{"formula": "tetragonal WZr8", "sg": "I4/mmm", "case": "+1% biaxial strain parallel to (001)", "xc": "HSE06", "DOS within ~0.2 eV of EF [states/eV per atom]": 1.257}